DFT results

| Compound | Symmetry | Functional | Remark | Result |
|---|---|---|---|---|
| RbAgCl2 | P-3m1, #164 | HSE06+D3(BJ) | - | computed band gap 4.1 eV |
| RuRhNiAl3 | P4mm, #99 | SCAN | doubtful: it includes the strain energy of another functional's geometry | formation energy -1.0 eV/atom |